First-principles data

Within r2SCAN+rVV10, LaAu3(CN)6·3H2O in P63/mcm is found to have a mean Bader basin volume V_Bader of La of 17.8 Å³, a mean Bader basin volume V_Bader of Au of 24.5 Å³, a mean Bader basin volume V_Bader of C of 11.0 Å³, a mean Bader basin volume V_Bader of O of 17.4 Å³, a mean Bader basin volume V_Bader of N of 19.4 Å³ and a mean Bader basin volume V_Bader of H of 2.0 Å³.
BaSrTa₂O₇ in Immm, no. 71 was studied in DFT-r2SCAN, where its mean Bader basin volume V_Bader of Ba equals 25.1 Å³, its mean Bader basin volume V_Bader of Sr equals 15.3 Å³, its mean Bader basin volume V_Bader of Ta equals 9.1 Å³ and its mean Bader basin volume V_Bader of O equals 14.3 Å³.